Computed values

Cu₂Pd₃O₈ (Imm2) was studied in r²SCAN, where its D(E) averaged from about 0.4 eV below to about 0.4 eV above EF equals 0.414 states/eV per atom, its maximum phonon frequency at Γ (simulation cell) equals 652.6 cm-1, its Hill-averaged Poisson ratio equals 0.318, its polycrystalline longitudinal sound velocity equals 5.327 km/s, its aggregate shear-wave velocity VS equals 2.752 km/s and its Debye temperature derived from elastic moduli equals 408.0 K.
A neutral Y monovacancy (VY) in MgLa₂YCo (P4/mmm) (periodic cell with 30 atoms) was studied in HISS, where its D(E) averaged from about 0.4 eV below to about 0.4 eV above EF equals 0.864 states/eV per atom.
A neutral Hf monovacancy (VHf) (site 2 of 2) in Hf₃TiN₄ (P4/mmm) (periodic cell with 32 atoms) was studied in HSE12s, where its D(E) averaged from about 0.4 eV below to about 0.4 eV above EF equals 0.286 states/eV per atom.
Cu9GaAl2 (P4/mmm) was studied in r²SCAN, where its D(E) averaged from about 0.4 eV below to about 0.4 eV above EF equals 0.279 states/eV per atom.
Within r2SCAN+rVV10, Fe substituting for Mo (next to 2 S and 4 Te) in TiMo3S2Te6 (Pm) (1 in 6) is found to have a D(E) averaged from about 0.4 eV below to about 0.4 eV above EF of 0.463 states/eV per atom, a spin polarisation in the vicinity of the Fermi level of 14.44 %, a M_tot per cell of 2.134 μ_B and a max. atomic spin moment ms of 2.821 μ_B.
Within PBEsol, Sb replacing Pd (SbPd) in Pd₃In₇ (Im-3m) (1/12 substitution) is found to have a D(E) averaged from about 0.4 eV below to about 0.4 eV above EF of 0.292 states/eV per atom.
Within optPBE-vdW, Cl replacing O (ClO) (next to 2 Al) in brownmillerite-type Ca₂MnAlO₅ (1/20 substitution) is found to have a D(E) averaged from about 0.4 eV below to about 0.4 eV above EF of 0.067 states/eV per atom, a spin polarisation in the vicinity of the Fermi level of 14.58 %, a M_tot per cell of 16.94 μ_B and a max. atomic spin moment ms of 3.771 μ_B.
Within r2SCAN-L, C replacing N (C_N) (next to 3 Nb and 3 V) in Hf₂NbVN₄ (P3m1) (1/16 substitution) is found to have a D(E) averaged from about 0.4 eV below to about 0.4 eV above EF of 0.366 states/eV per atom.